Computed values

We ran HSE06 hybrid DFT on monoclinic GeW2O8 (P2/c, no. 13) and found that its formation energy is -1.87 eV per atom.

We ran r2SCAN meta-GGA on trigonal MgHf3Co8 (P3m1, no. 156) and found that its formation energy is -0.21 eV per atom.

When rhombohedral ordered Bi2Se1.5S1.5 (R3m, no. 160) is calculated with r2SCAN+rVV10, the formation energy is -0.44 eV per atom.

We ran r2SCAN meta-GGA on monoclinic CaCu3Mn2Ru2O12 (C2/m, no. 12) and found that its formation energy is -1.54 eV per atom.

When Sr2AlSbO6 (I4/m) is calculated with r2SCAN+rVV10, the formation energy is -2.87 eV per atom.

We ran r2SCAN meta-GGA on orthorhombic Li4ZnGa (Cmcm, no. 63) and found that its formation energy is -0.21 eV per atom.

When Y5Cu2Bi (I4/mcm) is calculated with r2SCAN meta-GGA, the formation energy is -0.41 eV per atom.

When GaAlP2 (P-4m2) is calculated with HSE06 hybrid DFT, the formation energy is -0.63 eV per atom.